Simulation summary

| compound | space group | case | functional | remark | result |
|---|---|---|---|---|---|
| CsUZrTe5 | Pmma | neutral V_Cs, supercell of 32 atoms | HSE06 hybrid DFT | doubtful: the k-mesh, or the interpolation on it, may be too coarse | net spin magnetisation per cell 7.995 μB; largest single-site spin moment (m_max) 2.057 μB |
| RbMgBiCl6 | P312 | neutral Li interstitial, 27-atom cell | DFT-LDA | - | net spin magnetisation per cell 1 μB; largest single-site spin moment (m_max) 0.745 μB |
| CsNaHgS2 | C2/m | neutral V_Na, supercell of 30 atoms | r2SCAN+rVV10 | - | net spin magnetisation per cell 1 μB; largest single-site spin moment (m_max) 0.142 μB |
| CsRbK2Cl4 | P2/m | neutral V_Cl (next to 1 Cs, 3 K and 2 Rb), supercell of 32 atoms | GGA-PBEsol | - | net spin magnetisation per cell 1 μB; largest single-site spin moment (m_max) 0.026 μB |
| ZrO2 | P4_2/nmc | Cd_Zr, site fraction 1/16 | GGA-PBEsol | - | net spin magnetisation per cell 2 μB; largest single-site spin moment (m_max) 0.186 μB |
| Sc2GaAl5N8 | Cm | neutral V_N (next to 3 Al and 1 Sc), supercell of 32 atoms | revPBE0 | doubtful | net spin magnetisation per cell 0.500 μB; largest single-site spin moment (m_max) 0.083 μB |
| Ruddlesden-Popper Ba2SnO4 | - | Mo_Sn, site fraction 1/5 | r2SCAN meta-GGA | - | net spin magnetisation per cell 2 μB |
| β′-MoO3 | P2_1/c | Zr_Mo (site 2 of 2), site fraction 1/8 | MS1 | - | net spin magnetisation per cell 2 μB; largest single-site spin moment (m_max) 0.655 μB |
| NaBeSb | P63/mmc | Ge substituting for Sb, 1 in 8 | HSEsol | doubtful | net spin magnetisation per cell 0.000 μB; largest single-site spin moment (m_max) 0.000 μB |
| Ga2TeSe | P-1 | Cd substituting for Ga (site 3 of 4), 1 in 16 | mBEEF | doubtful: the moment doesn't fit the electron count, so bands are partly filled on this k-mesh | net spin magnetisation per cell 0.556 μB; largest single-site spin moment (m_max) 0.036 μB |
| Mg2SnSiP4 | I-4 | Bi_Sn, site fraction 1/8 | MGGAC | - | net spin magnetisation per cell 0.996 μB; largest single-site spin moment (m_max) 0.105 μB |
| dolomite-type BaB2SnO6 | - | In_Sn, site fraction 1/4 | r2SCAN meta-GGA | - | net spin magnetisation per cell 1 μB; largest single-site spin moment (m_max) 0.081 μB |
| CuCNS | P6_3mc | Co_Cu, site fraction 1/8 | r2SCAN+rVV10 | - | net spin magnetisation per cell 2 μB; largest single-site spin moment (m_max) 1.684 μB |
| ordered CoGe0.5Si0.5 | R3 | neutral V_Ge (site 2 of 2), supercell of 32 atoms | SCAN+rVV10 | - | net spin magnetisation per cell 8 μB; largest single-site spin moment (m_max) 0.825 μB |
| In2Al3P2Sb3 | Cm | neutral In vacancy (next to 4 P), 30-atom cell | GGA-PBEsol | doubtful: the moment doesn't fit the electron count, so bands are partly filled on this k-mesh | net spin magnetisation per cell 0.556 μB; largest single-site spin moment (m_max) 0.083 μB |
| Si2N2O | Cmc21 | Sb substituting for O, 8.33% Sb | r2SCAN meta-GGA | - | net spin magnetisation per cell 1 μB; largest single-site spin moment (m_max) 0.301 μB |